Relaxed structures from a DFT study of an N vacancy near the interface of pseudomorphic Al0.25Ga0.75N on GaN(0001)

They can include metastable forms and reference structures, such as a clean host or a free molecule. Learned potentials proposed many of the starting structures, and made any amorphous part.

A reaction's end (Al20Ga140H2N159, charge +1), relaxed in r2SCAN:
321
Lattice="12.7344 0 0 0 11.0283 0 0 0 25.7721" pbc="T T T"
H 6.374 8.05 0.204
N -0.001 1.83 0.71
N 3.162 1.824 0.657
N 6.366 1.828 0.703
N 9.57 1.826 0.657
N 4.751 4.52 0.707
N 7.98 4.521 0.707
N 1.586 4.593 0.714
N 11.146 4.593 0.714
N -0.001 7.346 0.668
N 3.243 7.333 0.726
N 9.489 7.333 0.726
N 1.596 10.086 0.709
N 4.743 10.147 0.683
N 7.99 10.149 0.683
N 11.136 10.086 0.709
Ga 1.588 0.901 1.337
Ga 4.753 0.947 1.335
Ga 7.98 0.948 1.335
Ga 11.144 0.901 1.337
Ga 3.148 3.63 1.345
Ga 9.584 3.631 1.345
Ga 1.584 6.428 1.345
Ga 11.149 6.428 1.345
H 6.363 6.514 1.255
Ga -0.001 9.176 1.342
Ga 6.367 9.345 1.286
Ga 6.365 3.646 1.357
Ga 12.733 3.667 1.352
Ga 4.688 6.275 1.449
Ga 8.043 6.277 1.448
Ga 3.19 9.184 1.354
Ga 9.542 9.184 1.354
N 6.366 9.148 3.221
N 1.591 0.905 3.291
N 4.773 0.905 3.288
N 7.959 0.906 3.288
N 11.141 0.906 3.29
N 3.178 3.654 3.298
N 6.366 3.663 3.306
N 9.554 3.655 3.298
N 12.733 3.666 3.302
N 1.588 6.424 3.295
N 11.144 6.424 3.295
N -0.001 9.176 3.294
N 3.182 9.175 3.299
N 9.55 9.175 3.299
N 4.748 6.402 3.358
N 7.983 6.402 3.357
Ga -0.001 1.826 3.936
Ga 3.177 1.818 3.945
Ga 6.366 1.819 3.938
Ga 9.555 1.818 3.944
Ga 1.589 4.583 3.942
Ga 11.143 4.583 3.942
Ga -0.001 7.342 3.943
Ga 6.366 7.324 3.935
Ga 1.587 10.1 3.937
Ga 4.774 10.091 3.922
Ga 7.958 10.092 3.922
Ga 11.145 10.1 3.937
Ga 4.768 4.551 3.973
Ga 7.964 4.552 3.973
Ga 3.162 7.348 3.964
Ga 9.57 7.348 3.963
N -0.001 1.828 5.887
N 3.183 1.825 5.891
N 6.366 1.825 5.887
N 9.55 1.825 5.891
N 1.592 4.586 5.891
N 4.774 4.577 5.91
N 7.958 4.577 5.909
N 11.14 4.586 5.891
N -0.001 7.342 5.891
N 3.178 7.344 5.903
N 6.366 7.343 5.881
N 9.554 7.344 5.903
N 1.591 10.099 5.887
N 4.78 10.094 5.872
N 7.952 10.095 5.872
N 11.141 10.099 5.887
Ga 1.588 0.908 6.531
Ga 4.775 0.905 6.527
Ga 7.957 0.905 6.527
Ga 11.144 0.908 6.531
Ga -0.001 3.666 6.532
Ga 3.177 3.662 6.541
Ga 6.366 3.657 6.548
Ga 9.555 3.662 6.54
Ga 1.587 6.422 6.539
Ga 4.773 6.423 6.533
Ga 7.959 6.423 6.533
Ga 11.145 6.422 6.539
Ga -0.001 9.181 6.531
Ga 3.183 9.185 6.533
Ga 6.366 9.178 6.531
Ga 9.549 9.185 6.532
N 1.59 0.912 8.48
N 4.774 0.91 8.477
N 7.957 0.91 8.477
N 11.142 0.912 8.48
N 3.181 3.668 8.486
N 6.366 3.666 8.493
N 9.551 3.668 8.486
N 12.733 3.67 8.483
N 1.59 6.426 8.486
N 4.775 6.427 8.481
N 7.957 6.427 8.481
N 11.142 6.426 8.486
N 3.184 9.186 8.482
N 6.366 9.183 8.478
N 9.548 9.186 8.482
N 12.733 9.184 8.48
Ga -0.001 1.831 9.123
Ga 3.183 1.829 9.121
Ga 6.366 1.826 9.124
Ga 9.55 1.829 9.121
Ga 1.59 4.589 9.126
Ga 4.772 4.589 9.125
Ga 7.96 4.589 9.125
Ga 11.142 4.589 9.126
Ga -0.001 7.347 9.123
Ga 3.183 7.346 9.122
Ga 6.366 7.346 9.122
Ga 9.549 7.346 9.122
Ga 1.589 10.104 9.122
Ga 4.776 10.103 9.123
Ga 7.956 10.103 9.123
Ga 11.143 10.104 9.122
N -0.001 1.833 11.074
N 3.183 1.835 11.069
N 6.366 1.831 11.076
N 9.549 1.835 11.069
N 1.593 4.594 11.077
N 4.772 4.594 11.076
N 7.96 4.594 11.076
N 11.139 4.594 11.077
N -0.001 7.35 11.071
N 3.183 7.347 11.074
N 6.366 7.35 11.07
N 9.549 7.347 11.074
N 1.589 10.108 11.074
N 4.777 10.107 11.075
N 7.955 10.107 11.075
N 11.143 10.108 11.074
Ga 1.592 0.917 11.714
Ga 4.772 0.917 11.716
Ga 7.96 0.917 11.716
Ga 11.14 0.917 11.714
Ga 3.182 3.672 11.715
Ga 6.366 3.674 11.703
Ga 9.55 3.672 11.715
Ga 12.733 3.673 11.705
Ga 1.589 6.432 11.715
Ga 4.776 6.432 11.716
Ga 7.956 6.432 11.716
Ga 11.143 6.432 11.715
Ga 3.182 9.188 11.704
Ga 6.366 9.186 11.716
Ga 9.55 9.188 11.704
Ga 12.733 9.186 11.715
N 6.366 3.678 13.649
N 3.182 9.191 13.649
N 9.549 9.191 13.649
N 1.621 0.938 13.672
N 4.743 0.938 13.673
N 7.989 0.938 13.673
N 11.111 0.938 13.672
N 3.182 3.642 13.673
N 9.549 3.642 13.673
N 12.733 3.677 13.65
N 1.56 6.452 13.673
N 4.805 6.453 13.674
N 7.926 6.452 13.674
N 11.172 6.452 13.673
N 6.366 9.155 13.674
N 12.733 9.155 13.672
Al 3.181 1.84 14.275
Ga 6.366 1.841 14.286
Al 9.55 1.84 14.275
Ga 12.733 1.84 14.288
Ga 1.59 4.596 14.288
Ga 4.774 4.597 14.288
Ga 7.957 4.597 14.288
Ga 11.142 4.597 14.288
Al -0.001 7.354 14.276
Ga 3.182 7.354 14.288
Al 6.366 7.354 14.277
Ga 9.55 7.354 14.288
Ga 1.59 10.111 14.287
Ga 4.774 10.11 14.288
Ga 7.958 10.111 14.288
Ga 11.142 10.111 14.287
N 3.181 1.845 16.169
N 9.552 1.845 16.168
N -0.001 1.879 16.245
N 6.366 1.881 16.242
N 1.559 4.582 16.246
N 4.805 4.583 16.246
N 7.927 4.583 16.246
N 11.173 4.583 16.245
N -0.001 7.357 16.17
N 3.182 7.392 16.245
N 6.366 7.357 16.172
N 9.55 7.392 16.245
N 1.62 10.097 16.243
N 4.743 10.097 16.245
N 7.989 10.097 16.245
N 11.112 10.096 16.243
Ga 1.596 0.928 16.844
Ga 4.767 0.931 16.839
Ga 7.965 0.931 16.839
Ga 11.136 0.927 16.844
Ga 3.181 3.676 16.845
Al 6.366 3.683 16.841
Ga 9.55 3.676 16.845
Al 12.733 3.681 16.843
Ga 1.584 6.442 16.846
Ga 4.779 6.442 16.846
Ga 7.952 6.442 16.846
Ga 11.148 6.442 16.846
Al 3.18 9.195 16.838
Ga 6.366 9.189 16.844
Al 9.552 9.195 16.838
Ga 12.733 9.188 16.845
N 6.366 3.688 18.736
N 12.733 3.685 18.737
N 3.177 9.196 18.73
N 9.555 9.196 18.73
N 1.623 0.946 18.803
N 11.109 0.946 18.803
N 4.739 0.954 18.797
N 7.992 0.954 18.797
N 3.181 3.65 18.805
N 9.55 3.65 18.805
N 1.557 6.46 18.807
N 4.807 6.462 18.809
N 7.925 6.462 18.809
N 11.175 6.461 18.807
N 6.366 9.164 18.807
N 12.733 9.159 18.805
Al 3.179 1.85 19.4
Al 9.553 1.85 19.4
Ga -0.001 1.853 19.404
Ga 6.366 1.855 19.398
Ga 1.583 4.601 19.406
Ga 4.778 4.601 19.403
Ga 7.953 4.601 19.403
Ga 11.149 4.602 19.406
Al -0.001 7.361 19.407
Ga 3.18 7.367 19.402
Al 6.366 7.363 19.403
Ga 9.552 7.368 19.402
Ga 1.594 10.115 19.403
Ga 4.758 10.122 19.384
Ga 7.973 10.123 19.384
Ga 11.138 10.115 19.403
N 3.176 1.855 21.292
N 9.556 1.855 21.292
N -0.001 7.361 21.302
N 6.366 7.373 21.307
N 4.723 10.117 21.341
N 8.009 10.117 21.341
N -0.001 1.887 21.366
N 6.366 1.893 21.36
N 1.556 4.59 21.369
N 4.806 4.591 21.371
N 7.926 4.59 21.371
N 11.176 4.59 21.369
N 3.182 7.4 21.369
N 9.55 7.401 21.369
N 1.621 10.1 21.365
N 11.111 10.1 21.365
Ga 6.366 9.244 21.888
Ga 1.595 0.932 21.963
Ga 4.763 0.946 21.952
Ga 7.969 0.946 21.952
Ga 11.137 0.932 21.963
Ga 3.177 3.681 21.965
Al 6.366 3.689 21.966
Ga 9.555 3.681 21.964
Al 12.733 3.686 21.969
Ga 1.583 6.447 21.971
Ga 4.774 6.447 21.952
Ga 7.959 6.447 21.951
Ga 11.149 6.447 21.971
Al 3.179 9.203 21.96
Al 9.553 9.203 21.96
Ga 12.733 9.193 21.966
N 6.366 9.254 23.827
N 1.624 0.945 23.924
N 11.108 0.945 23.924
N 4.733 0.971 23.912
N 7.999 0.971 23.912
N 3.182 3.654 23.925
N 6.366 3.693 23.864
N 9.55 3.654 23.925
N 12.733 3.684 23.867
N 1.564 6.465 23.938
N 4.827 6.479 23.949
N 7.906 6.479 23.948
N 11.168 6.466 23.938
N -0.001 9.155 23.927
N 3.184 9.196 23.861
N 9.548 9.196 23.861
Al 6.367 7.469 24.326
Ga -0.001 1.847 24.526
Al 3.174 1.852 24.529
Ga 6.366 1.854 24.518
Al 9.558 1.853 24.529
Ga 1.585 4.601 24.53
Ga 4.779 4.598 24.527
Ga 7.952 4.598 24.526
Ga 11.147 4.601 24.53
Al -0.001 7.36 24.537
Ga 3.19 7.368 24.534
Ga 9.543 7.368 24.534
Ga 1.592 10.113 24.525
Ga 4.757 10.147 24.494
Ga 7.975 10.147 24.494
Ga 11.14 10.113 24.525

A reaction's end (Al20Ga140H2N159, charge +1), relaxed in r2SCAN:
321
Lattice="12.7344 0 0 0 11.0283 0 0 0 25.7721" pbc="T T T"
H 5.735 7.715 0.079
N 0.006 1.837 0.711
N 3.196 1.822 0.666
N 6.372 1.84 0.709
N 9.548 1.854 0.667
N 1.593 4.588 0.711
N 4.784 4.591 0.702
N 7.934 4.639 0.718
N 11.14 4.598 0.712
N 3.227 7.325 0.715
N 12.732 7.349 0.669
N 9.508 7.353 0.718
N 1.617 10.093 0.711
N 4.826 10.073 0.717
N 7.969 10.104 0.703
N 11.146 10.111 0.711
Ga 1.599 0.912 1.34
Ga 4.784 0.914 1.346
Ga 7.973 0.937 1.343
Ga 11.138 0.928 1.34
Ga 3.175 3.652 1.342
Ga 9.539 3.698 1.342
Ga 1.583 6.427 1.343
Ga 11.126 6.436 1.342
Ga 0.007 9.183 1.34
Ga 6.376 3.674 1.357
Ga 12.729 3.674 1.352
Ga 7.839 6.508 1.37
Ga 3.205 9.177 1.358
Ga 9.564 9.187 1.356
Ga 4.741 6.354 1.458
Ga 6.427 9.239 1.456
N 1.595 0.917 3.292
N 4.776 0.915 3.297
N 7.963 0.918 3.295
N 11.141 0.922 3.293
N -0.001 3.677 3.301
N 3.186 3.671 3.294
N 6.366 3.673 3.306
N 9.546 3.679 3.294
N 1.591 6.434 3.295
N 7.954 6.436 3.329
N 11.14 6.437 3.293
N 0.003 9.188 3.292
N 3.191 9.186 3.305
N 9.553 9.192 3.304
N 4.771 6.424 3.363
N 6.374 9.197 3.363
Ga 0.001 1.838 3.936
Ga 3.182 1.834 3.942
Ga 6.371 1.833 3.944
Ga 9.555 1.844 3.94
Ga 1.591 4.594 3.94
Ga 7.96 4.595 3.947
Ga 11.14 4.598 3.937
Ga 9.553 7.353 3.946
Ga 12.73 7.352 3.939
Ga 1.591 10.109 3.938
Ga 11.149 10.112 3.938
Ga 4.775 4.567 3.972
Ga 6.376 7.347 3.985
Ga 3.166 7.358 3.966
Ga 4.764 10.117 3.967
Ga 7.984 10.122 3.972
N 0.001 1.838 5.887
N 3.184 1.837 5.891
N 6.368 1.836 5.894
N 9.551 1.84 5.89
N 1.593 4.595 5.89
N 4.774 4.589 5.91
N 7.958 4.594 5.898
N 11.142 4.596 5.888
N 0 7.352 5.889
N 3.18 7.353 5.907
N 6.365 7.353 5.92
N 9.551 7.354 5.897
N 1.593 10.108 5.889
N 4.773 10.111 5.907
N 7.964 10.112 5.91
N 11.145 10.11 5.889
Ga 1.59 0.918 6.531
Ga 4.775 0.923 6.541
Ga 7.962 0.924 6.541
Ga 11.144 0.919 6.53
Ga 3.178 3.672 6.541
Ga 6.371 3.672 6.544
Ga 9.552 3.677 6.534
Ga 12.733 3.676 6.53
Ga 1.586 6.431 6.538
Ga 4.771 6.431 6.547
Ga 7.963 6.431 6.543
Ga 11.142 6.433 6.533
Ga 0 9.19 6.531
Ga 3.179 9.192 6.545
Ga 6.368 9.194 6.547
Ga 9.557 9.19 6.542
N 1.591 0.918 8.482
N 4.775 0.92 8.489
N 7.959 0.921 8.489
N 11.142 0.919 8.481
N -0.001 3.676 8.483
N 3.181 3.675 8.488
N 6.367 3.675 8.493
N 9.55 3.677 8.484
N 1.59 6.432 8.486
N 4.773 6.432 8.493
N 7.959 6.433 8.491
N 11.142 6.433 8.483
N 0 9.191 8.482
N 3.182 9.191 8.493
N 6.367 9.192 8.493
N 9.552 9.191 8.492
Ga -0.001 1.837 9.121
Ga 3.181 1.837 9.124
Ga 6.367 1.837 9.13
Ga 9.552 1.839 9.123
Ga 1.59 4.595 9.125
Ga 4.772 4.594 9.128
Ga 7.961 4.595 9.128
Ga 11.141 4.596 9.123
Ga 3.181 7.351 9.129
Ga 6.367 7.352 9.126
Ga 9.552 7.351 9.127
Ga 12.732 7.353 9.122
Ga 1.588 10.111 9.125
Ga 4.775 10.111 9.129
Ga 7.959 10.111 9.128
Ga 11.145 10.111 9.124
N 3.182 1.838 11.073
N 6.366 1.836 11.081
N 9.55 1.839 11.072
N 12.733 1.836 11.074
N 1.592 4.597 11.078
N 4.771 4.597 11.08
N 7.96 4.597 11.08
N 11.139 4.597 11.076
N 3.182 7.35 11.08
N 6.366 7.353 11.075
N 9.55 7.35 11.079
N 12.733 7.353 11.072
N 1.588 10.111 11.077
N 4.776 10.111 11.081
N 7.956 10.111 11.08
N 11.144 10.112 11.077
Ga 1.591 0.921 11.714
Ga 4.772 0.92 11.716
Ga 7.96 0.92 11.716
Ga 11.14 0.921 11.714
Ga 3.181 3.675 11.716
Ga 6.366 3.677 11.706
Ga 9.55 3.675 11.715
Ga 12.732 3.676 11.703
Ga 1.588 6.435 11.716
Ga 4.775 6.435 11.717
Ga 7.956 6.435 11.717
Ga 11.143 6.434 11.715
Ga 3.181 9.191 11.706
Ga 6.366 9.189 11.717
Ga 9.55 9.191 11.705
Ga 12.732 9.189 11.714
N 12.731 3.676 13.648
N 1.619 0.938 13.672
N 4.742 0.937 13.674
N 7.989 0.938 13.674
N 11.11 0.938 13.672
N 3.181 3.641 13.674
N 9.549 3.642 13.674
N 6.365 3.678 13.652
N 1.558 6.452 13.674
N 4.804 6.452 13.676
N 7.926 6.452 13.676
N 11.171 6.452 13.674
N 3.181 9.191 13.652
N 6.365 9.155 13.676
N 9.549 9.191 13.652
N 12.732 9.155 13.672
Al 3.18 1.838 14.272
Ga 6.365 1.839 14.283
Al 9.55 1.839 14.273
Ga 12.732 1.839 14.287
Ga 1.588 4.595 14.285
Ga 4.773 4.596 14.287
Ga 7.958 4.597 14.287
Ga 11.141 4.596 14.286
Ga 3.181 7.352 14.287
Al 6.365 7.353 14.277
Ga 9.549 7.353 14.287
Al 12.732 7.354 14.273
Ga 1.588 10.111 14.285
Ga 4.774 10.11 14.287
Ga 7.957 10.11 14.288
Ga 11.142 10.111 14.285
N 3.179 1.838 16.166
N 9.551 1.84 16.167
N 6.365 1.875 16.239
N 12.732 1.875 16.244
N 1.555 4.577 16.241
N 4.802 4.579 16.247
N 7.927 4.58 16.246
N 11.172 4.578 16.243
N 3.18 7.387 16.246
N 6.365 7.353 16.174
N 9.548 7.388 16.246
N 12.73 7.354 16.167
N 1.618 10.093 16.241
N 4.743 10.092 16.246
N 7.987 10.093 16.247
N 11.111 10.094 16.242
Ga 1.593 0.923 16.843
Ga 4.766 0.927 16.837
Ga 7.964 0.928 16.837
Ga 11.135 0.924 16.843
Ga 3.176 3.668 16.837
Al 6.366 3.676 16.833
Ga 9.551 3.67 16.841
Al 12.731 3.676 16.841
Ga 1.579 6.436 16.838
Ga 4.779 6.438 16.845
Ga 7.95 6.438 16.846
Ga 11.147 6.436 16.841
Al 3.178 9.193 16.832
Ga 6.365 9.184 16.845
Al 9.552 9.192 16.834
Ga 12.732 9.184 16.843
N 6.367 3.672 18.725
N 12.729 3.677 18.735
N 3.175 9.194 18.724
N 9.556 9.192 18.726
N 1.619 0.938 18.803
N 4.738 0.945 18.796
N 7.993 0.947 18.795
N 11.108 0.94 18.803
N 3.172 3.635 18.795
N 9.551 3.64 18.801
N 1.549 6.45 18.797
N 4.805 6.453 18.813
N 7.921 6.455 18.814
N 11.173 6.452 18.801
N 6.365 9.154 18.813
N 12.732 9.152 18.803
Al 3.176 1.838 19.398
Ga 6.366 1.843 19.397
Al 9.552 1.842 19.401
Ga 12.732 1.846 19.405
Ga 1.58 4.592 19.401
Ga 4.774 4.576 19.377
Ga 7.952 4.585 19.39
Ga 11.146 4.594 19.405
Ga 3.166 7.364 19.381
Al 6.363 7.354 19.409
Ga 9.556 7.363 19.391
Al 12.729 7.353 19.402
Ga 1.591 10.108 19.403
Ga 4.756 10.116 19.38
Ga 7.977 10.117 19.378
Ga 11.139 10.11 19.403
N 3.175 1.835 21.292
N 9.555 1.845 21.294
N 4.8 4.545 21.334
N 3.158 7.396 21.341
N 6.359 7.356 21.334
N 12.726 7.354 21.296
N 4.724 10.105 21.34
N 8.015 10.11 21.334
N 6.367 1.873 21.361
N 12.733 1.878 21.367
N 1.554 4.577 21.365
N 7.924 4.567 21.355
N 11.172 4.581 21.369
N 9.556 7.397 21.356
N 1.622 10.09 21.366
N 11.113 10.094 21.365
Ga 4.721 6.395 21.87
Ga 7.986 6.417 21.912
Ga 6.374 9.254 21.871
Ga 1.592 0.92 21.967
Ga 4.762 0.932 21.959
Ga 7.972 0.935 21.961
Ga 11.137 0.925 21.968
Ga 3.17 3.659 21.961
Al 6.364 3.67 21.958
Ga 9.553 3.669 21.97
Al 12.729 3.676 21.969
Ga 1.569 6.435 21.962
Ga 11.149 6.439 21.971
Ga -0.001 9.184 21.968
Al 3.179 9.191 21.959
Al 9.557 9.197 21.961
N 4.761 6.401 23.825
N 6.39 9.214 23.827
N 1.626 0.933 23.928
N 4.741 0.942 23.924
N 7.998 0.948 23.924
N 11.104 0.944 23.928
N 3.175 3.627 23.925
N 6.364 3.677 23.857
N 9.537 3.651 23.931
N 12.726 3.677 23.865
N 1.545 6.45 23.927
N 7.911 6.461 23.907
N 11.16 6.46 23.932
N 0.002 9.15 23.928
N 3.197 9.18 23.862
N 9.552 9.194 23.858
Al 6.32 7.377 24.038
Ga -0.001 1.841 24.53
Al 3.18 1.831 24.537
Ga 6.37 1.844 24.526
Al 9.551 1.85 24.54
Ga 1.58 4.587 24.529
Ga 4.772 4.577 24.511
Ga 7.939 4.601 24.539
Ga 11.14 4.598 24.532
Ga 3.171 7.338 24.512
Ga 9.538 7.369 24.54
Al 12.724 7.353 24.541
Ga 1.6 10.101 24.528
Ga 4.784 10.119 24.514
Ga 7.976 10.12 24.512
Ga 11.143 10.113 24.529
H 5.196 8.015 25.36

A reaction's end (Al20Ga140H2N159, charge +1), relaxed in r2SCAN:
321
Lattice="12.7344 0 0 0 11.0283 0 0 0 25.7721" pbc="T T T"
H 5.776 6.975 0.206
N 0.009 1.841 0.708
N 3.188 1.806 0.661
N 6.376 1.855 0.715
N 9.563 1.879 0.664
N 4.745 4.54 0.684
N 1.586 4.586 0.703
N 11.148 4.607 0.712
N 7.936 4.667 0.727
N 0.01 7.362 0.657
N 3.14 7.355 0.682
N 9.62 7.38 0.708
N 1.615 10.102 0.708
N 4.829 10.062 0.726
N 11.163 10.127 0.71
N 8.019 10.175 0.71
H 7.089 7.783 1.249
Ga 1.596 0.91 1.339
Ga 4.782 0.923 1.342
Ga 11.146 0.938 1.339
Ga 7.992 0.978 1.347
Ga 3.157 3.631 1.334
Ga 9.559 3.696 1.346
Ga 12.732 3.672 1.349
Ga 4.643 6.349 1.286
Ga 1.564 6.426 1.333
Ga 11.193 6.442 1.345
Ga 0.016 9.191 1.337
Ga 6.36 3.692 1.356
Ga 8.132 6.447 1.448
Ga 3.198 9.182 1.353
Ga 9.587 9.217 1.36
Ga 6.468 9.347 1.45
N 4.813 6.453 3.221
N 1.602 0.924 3.293
N 4.781 0.928 3.293
N 7.974 0.938 3.3
N 11.148 0.929 3.293
N 0.006 3.682 3.299
N 3.191 3.681 3.286
N 6.377 3.686 3.3
N 9.559 3.687 3.296
N 1.606 6.438 3.286
N 11.163 6.443 3.298
N 0.012 9.193 3.291
N 3.198 9.197 3.299
N 9.563 9.2 3.308
N 7.997 6.431 3.357
N 6.382 9.231 3.359
Ga 0.009 1.844 3.937
Ga 3.189 1.845 3.94
Ga 6.374 1.845 3.942
Ga 9.566 1.851 3.947
Ga 1.599 4.599 3.934
Ga 4.785 4.603 3.922
Ga 11.154 4.604 3.942
Ga 0.02 7.361 3.944
Ga 3.199 7.36 3.922
Ga 6.39 7.369 3.937
Ga 1.599 10.115 3.936
Ga 11.161 10.121 3.94
Ga 7.971 4.585 3.964
Ga 9.591 7.372 3.974
Ga 4.769 10.13 3.963
Ga 7.994 10.139 3.975
N 0.008 1.843 5.887
N 3.191 1.845 5.888
N 6.373 1.845 5.89
N 9.56 1.847 5.894
N 1.599 4.601 5.883
N 4.782 4.608 5.872
N 7.966 4.597 5.904
N 11.15 4.602 5.891
N 0.012 7.358 5.891
N 3.199 7.354 5.871
N 6.374 7.359 5.882
N 9.566 7.363 5.91
N 1.601 10.114 5.886
N 4.779 10.119 5.903
N 7.974 10.121 5.911
N 11.154 10.117 5.89
Ga 1.599 0.924 6.53
Ga 4.78 0.929 6.538
Ga 7.966 0.934 6.542
Ga 11.152 0.926 6.534
Ga 0.008 3.681 6.531
Ga 3.19 3.685 6.525
Ga 6.369 3.683 6.534
Ga 9.562 3.682 6.541
Ga 1.604 6.437 6.526
Ga 4.784 6.44 6.531
Ga 7.968 6.44 6.534
Ga 11.158 6.437 6.541
Ga 0.01 9.197 6.533
Ga 3.188 9.192 6.532
Ga 6.375 9.198 6.534
Ga 9.566 9.202 6.549
N 1.596 0.923 8.479
N 4.779 0.924 8.485
N 7.962 0.926 8.488
N 11.147 0.923 8.482
N 0.005 3.68 8.482
N 3.189 3.682 8.475
N 6.368 3.681 8.483
N 9.556 3.681 8.487
N 1.599 6.438 8.476
N 4.78 6.438 8.478
N 7.963 6.439 8.482
N 11.149 6.437 8.486
N 0.005 9.195 8.481
N 3.187 9.191 8.482
N 6.372 9.194 8.482
N 9.557 9.196 8.494
Ga 0.005 1.841 9.122
Ga 3.186 1.844 9.119
Ga 6.37 1.843 9.127
Ga 9.556 1.843 9.125
Ga 1.598 4.6 9.12
Ga 4.777 4.601 9.123
Ga 7.963 4.6 9.123
Ga 11.147 4.599 9.126
Ga 0.007 7.357 9.121
Ga 3.188 7.354 9.123
Ga 6.371 7.356 9.122
Ga 9.556 7.354 9.126
Ga 1.595 10.114 9.122
Ga 4.78 10.113 9.122
Ga 7.961 10.115 9.126
Ga 11.151 10.116 9.128
N 0.001 1.838 11.074
N 3.184 1.841 11.068
N 6.368 1.839 11.077
N 9.552 1.84 11.073
N 1.595 4.599 11.072
N 4.773 4.599 11.075
N 7.961 4.599 11.075
N 11.141 4.598 11.077
N 0.002 7.354 11.069
N 3.185 7.351 11.074
N 6.368 7.354 11.07
N 9.552 7.351 11.077
N 1.591 10.113 11.074
N 4.778 10.112 11.074
N 7.957 10.113 11.077
N 11.147 10.113 11.078
Ga 1.594 0.922 11.714
Ga 4.774 0.922 11.714
Ga 7.961 0.922 11.717
Ga 11.142 0.922 11.717
Ga 0.001 3.678 11.703
Ga 3.184 3.677 11.714
Ga 6.367 3.679 11.705
Ga 9.551 3.676 11.716
Ga 1.591 6.436 11.715
Ga 4.777 6.436 11.716
Ga 7.958 6.436 11.716
Ga 11.145 6.436 11.715
Ga 0.001 9.19 11.716
Ga 3.184 9.192 11.703
Ga 6.367 9.191 11.716
Ga 9.551 9.192 11.705
N 12.731 3.676 13.648
N 3.181 9.19 13.649
N 1.62 0.937 13.671
N 4.742 0.936 13.672
N 7.987 0.937 13.674
N 11.109 0.937 13.674
N 3.181 3.64 13.672
N 9.547 3.641 13.674
N 6.364 3.676 13.651
N 1.558 6.451 13.672
N 4.804 6.451 13.674
N 7.925 6.451 13.674
N 11.17 6.451 13.673
N 6.364 9.154 13.674
N 9.547 9.19 13.651
N 12.731 9.155 13.673
Al 3.18 1.837 14.274
Ga 6.364 1.838 14.287
Al 9.548 1.838 14.277
Ga 12.731 1.838 14.288
Ga 1.588 4.594 14.286
Ga 4.772 4.595 14.288
Ga 7.956 4.595 14.289
Ga 11.139 4.595 14.287
Ga 3.18 7.352 14.287
Al 6.364 7.352 14.277
Ga 9.547 7.353 14.289
Al 12.73 7.352 14.275
Ga 1.588 10.109 14.286
Ga 4.772 10.109 14.287
Ga 7.956 10.109 14.29
Ga 11.139 10.109 14.289
N 3.178 1.834 16.168
N 9.545 1.836 16.172
N 6.362 1.87 16.244
N 12.728 1.871 16.244
N 1.553 4.574 16.242
N 4.8 4.574 16.246
N 7.923 4.576 16.246
N 11.167 4.576 16.245
N 3.177 7.386 16.245
N 6.361 7.35 16.172
N 9.543 7.386 16.247
N 12.726 7.351 16.168
N 1.616 10.09 16.243
N 4.74 10.089 16.245
N 7.984 10.089 16.248
N 11.104 10.09 16.246
Ga 1.591 0.92 16.844
Ga 4.763 0.92 16.844
Ga 7.959 0.92 16.847
Ga 11.13 0.92 16.846
Ga 3.174 3.664 16.84
Al 6.362 3.672 16.838
Ga 9.545 3.667 16.846
Al 12.726 3.673 16.84
Ga 1.576 6.433 16.839
Ga 4.774 6.434 16.844
Ga 7.946 6.434 16.847
Ga 11.141 6.434 16.845
Al 3.176 9.19 16.837
Ga 6.361 9.181 16.847
Al 9.544 9.188 16.844
Ga 12.727 9.182 16.844
N 6.362 3.668 18.731
N 12.722 3.672 18.734
N 3.174 9.192 18.73
N 9.541 9.187 18.739
N 1.614 0.933 18.803
N 4.735 0.933 18.804
N 7.984 0.933 18.808
N 11.1 0.935 18.806
N 3.169 3.628 18.797
N 9.541 3.634 18.806
N 1.542 6.446 18.797
N 4.796 6.446 18.807
N 7.915 6.448 18.809
N 11.162 6.448 18.805
N 6.358 9.148 18.81
N 12.724 9.149 18.804
Al 3.173 1.829 19.401
Ga 6.359 1.838 19.405
Al 9.543 1.835 19.407
Ga 12.725 1.841 19.404
Ga 1.574 4.586 19.397
Ga 4.769 4.575 19.385
Ga 7.944 4.586 19.402
Ga 11.138 4.588 19.404
Al 6.356 7.348 19.403
Al 12.721 7.349 19.4
Ga 3.162 7.359 19.384
Ga 9.541 7.356 19.404
Ga 1.586 10.103 19.402
Ga 4.76 10.103 19.401
Ga 7.957 10.103 19.406
Ga 11.129 10.104 19.406
N 3.173 1.822 21.294
N 9.54 1.836 21.3
N 4.792 4.546 21.342
N 6.347 7.342 21.307
N 12.714 7.349 21.292
N 3.15 7.392 21.34
N 6.357 1.868 21.369
N 12.724 1.871 21.366
N 1.544 4.567 21.358
N 7.913 4.572 21.369
N 11.162 4.572 21.367
N 9.535 7.386 21.372
N 1.613 10.084 21.364
N 4.733 10.083 21.369
N 7.98 10.085 21.374
N 11.097 10.087 21.368
Ga 4.727 6.406 21.888
Ga 1.585 0.914 21.964
Ga 4.759 0.915 21.968
Ga 7.957 0.921 21.968
Ga 11.127 0.92 21.967
Ga 3.163 3.651 21.953
Al 6.355 3.667 21.962
Ga 9.54 3.666 21.969
Al 12.72 3.67 21.964
Ga 1.561 6.428 21.951
Ga 7.945 6.427 21.951
Ga 11.136 6.431 21.964
Al 3.17 9.185 21.96
Ga 6.356 9.183 21.953
Al 9.542 9.188 21.971
Ga 12.723 9.179 21.963
N 4.72 6.4 23.828
N 1.615 0.927 23.924
N 4.739 0.921 23.935
N 7.986 0.935 23.929
N 11.097 0.941 23.928
N 3.158 3.608 23.914
N 9.531 3.645 23.934
N 6.358 3.673 23.863
N 12.717 3.67 23.861
N 1.526 6.44 23.911
N 7.893 6.458 23.946
N 11.156 6.452 23.924
N 12.726 9.147 23.924
N 3.18 9.183 23.861
N 9.543 9.19 23.869
N 6.358 9.121 23.951
Al 6.266 7.292 24.327
Al 3.172 1.816 24.531
Ga 6.362 1.838 24.529
Al 9.544 1.844 24.535
Ga 12.728 1.838 24.525
Ga 1.572 4.582 24.517
Ga 4.747 4.56 24.495
Ga 7.938 4.598 24.534
Ga 11.136 4.594 24.527
Ga 3.142 7.345 24.493
Ga 9.543 7.362 24.527
Al 12.717 7.35 24.528
Ga 1.588 10.1 24.525
Ga 4.768 10.091 24.534
Ga 7.964 10.106 24.53
Ga 11.138 10.111 24.527
